Simulation summary

According to a collision-limit estimate on ωB97M-V//PBE0-D3(BJ) with Lindemann falloff, the gas-phase reaction Al(C2H5)2(acac) → Al(C2H5)2 + acac (acac: acetylacetonate) (remark: not checked against measurements) has a log10(k_max / s⁻¹) at 300 °C in 100 Pa N₂, with k_max an upper bound on the rate constant of -31.6.
According to a collision-limit estimate on ωB97M-V//PBE0-D3(BJ) with Lindemann falloff, the gas-phase reaction SiClI3 → SiClI2 + I (remark: not checked against measurements) has a log10(k_max / s⁻¹) at 300 °C in 100 Pa N₂, with k_max an upper bound on the rate constant of -9.3.